Simulation summary

crystal	case	theory	remark	energy of the highest occupied electronic state in the slab's upper half, with the vacuum level at zero [eV]	LUMO level of the upper half of the slab relative to vacuum [eV]
F- and NH-bearing amorphous Si3N4, restructured, with 3.4 HF/nm² adsorbed	surface area of 1.16 nm² per cell	HSE06//r²SCAN+rVV10	a rebuilt layer, which a real surface needn't reach; one patch of a glass that a learned potential made	-7.11	-1.17
a rearranged form of amorphous SiO2 with free OH, after adsorbing 1.4 HF per nm²	1.45 nm² cell	HSE06//r²SCAN+rVV10	a rebuilt layer, which a real surface needn't reach; one patch of a glass that a learned potential made	-9.31	-1.78
Cl-covered InP(110) at a coverage of 10.9 Cl atoms/nm², starting from the clean surface	surface area of 1.47 nm² per cell	HSE06//r²SCAN+rVV10	a rebuilt layer, which a real surface needn't reach; r2SCAN+rVV10 missed its lab check on level shifts	-7.30	-5.20
O/4H-SiC(11-20) at 14.9 O per nm², starting from the bare surface	surface area of 1.07 nm² per cell	r²SCAN+rVV10	a lower structure may exist; a rebuilt layer, which a real surface needn't reach; this method missed its lab check on level shifts	-5.78	-3.94
initially bare amorphous Al2O3, after replacing 0.9 O per nm² by S	1.11 nm² cell	HSE06//r²SCAN+rVV10	one patch of a glass that a learned potential made	-6.94	-2.86
diamond(100)-(2×1), with one H on each dimer atom, after replacing 1.0 H per nm² by Cl	surface area of 1.01 nm² per cell	r²SCAN+rVV10	this method missed its lab check on level shifts	-4.80	-0.55
mixed H/Br-terminated Ge(100)-(2×1), made from the one-H-per-dimer-atom surface by replacing 1.6 H per nm² with Br	surface area of 1.28 nm² per cell	HSE06//r²SCAN+rVV10	r2SCAN+rVV10 missed its lab check on level shifts	-5.66	-3.90
SrO-terminated, hydroxylated and reconstructed tetragonal SrTiO3(001) surface with two-Sr-bridging OH and lattice OH, after exchanging 6.6 OH per nm² for Cl	surface area of 1.21 nm² per cell	r²SCAN+rVV10	a rebuilt layer, which a real surface needn't reach	-7.16	-4.67